We ran r2SCAN+rVV10 on Sn2SiF8 in C2/m and found that its electron mass (along c) is 0.62 m_e, its electron mass (along b) is 6.1 m_e and its electron mass (normal to the bc plane) is 7.2 m_e.

When orthorhombic CsPmCdTe3 in Cmcm, orthorhombic is calculated with r2SCAN+rVV10, the electron mass (along a) is 0.25 m_e, the electron mass (along c) is 1.4 m_e and the electron mass (along b) is 2.0 m_e.

We ran r2SCAN+rVV10 on C6H7NO3 in P21/m and found that its electron mass (along b) is 2.7 m_e, its electron mass (at 8° from [10−1]) is 2.9 m_e and its electron mass (at 15° from [101]) is 3.7 m_e.

We ran r2SCAN meta-GGA on Ba3As2P4O16 in C2/c and found that its electron mass (at 2° from c) is 3.3 m_e.

When monoclinic ordered Cs1.5K0.5AuBi in Pm, monoclinic is calculated with r2SCAN+rVV10, the electron mass (along b) is 0.29 m_e, the electron mass (at 2° from [101]) is 0.34 m_e and the electron mass (at 6° from [10−1]) is 0.37 m_e.

We ran r2SCAN+U+rVV10 on trigonal ordered Cs1.5K0.5MnCl4 in P-3m1, trigonal and found that its electron mass (in the ab plane) is 0.56 m_e and its electron mass (along c) is 0.62 m_e.

We ran r2SCAN+rVV10 on tetragonal TeO2F2 in P4/mmm, tetragonal and found that its electron mass (in the ab plane) is 0.42 m_e and its electron mass (along c) is 0.94 m_e.

When trigonal Bi2ZnO6 in P-31m, trigonal is calculated with r2SCAN meta-GGA, the electron mass (in the ab plane) is 0.16 m_e and the electron mass (along c) is 0.081 m_e.

When BaCaPb in Pnma is calculated with r2SCAN meta-GGA, the electron mass (along b) is 0.14 m_e, the electron mass (along c) is 0.56 m_e and the electron mass (along a) is 0.88 m_e.

We ran r2SCAN+rVV10 on monoclinic Ba4Bi2S in C2/m, monoclinic and found that its electron mass (at 20° from [101]) is 0.30 m_e, its electron mass (along b) is 0.44 m_e and its electron mass (at 4° from [10−1]) is 0.60 m_e.

We ran r2SCAN+rVV10 on trigonal K2Bi2SnSe6 in P-31m, trigonal and found that its electron mass (in the ab plane) is 0.49 m_e and its electron mass (along c) is 8.0 m_e.

We ran r2SCAN+rVV10 on orthorhombic Sr3ScAs3 in Pnma, orthorhombic and found that its electron mass (along b) is 1.0 m_e, its electron mass (along c) is 1.4 m_e and its electron mass (along a) is 1.9 m_e.